Computed values

| Crystal | Space group | Method | Real part of the dielectric function at 633 nm | ε2 at 633 nm |
|---|---|---|---|---|
| GaSbS | Cmc2₁ | r²SCAN+rVV10 | 0.89 | 2.3 |
| rock-salt YAs | Fm3̄m | r²SCAN | 8.4 | 11 |
| CaC₁₂ | P6/mmm | r²SCAN+rVV10 | -3.8 | 0.66 |
| Pd₂HfSb | P6₃/mmc | r²SCAN | 9.1 | 18 |
| EuNi4B | P6/mmm | r²SCAN | -1.1 | 24 |
| GaSb₄Te₇ | P3̄m1 | r²SCAN+rVV10 | 3.6 | 45 |
| YAu₂Zn₂Ga | P3̄m1 | r²SCAN | -14 | 21 |
| Mo₂MnGaN | P4/mmm | r²SCAN | -1.2 | 21 |